DFT results

## YZr2Ir3 (P4/mmm)
r2SCAN results
lightness in the CIE L*a*b* color space: 74
CIELAB red-green coordinate a*: 1
CIELAB b*: 7
chroma (C*_ab): 7

## BiTeSe4 (No. 10)
r2SCAN+rVV10 results
single-crystal elastic constant C44: 12.1 GPa
single-crystal elastic constant C55: 8.0 GPa
single-crystal elastic constant C66: 13.3 GPa
single-crystal elastic constant C15: 0.7 GPa
single-crystal elastic constant C25: -7.5 GPa
single-crystal elastic constant C35: -6.8 GPa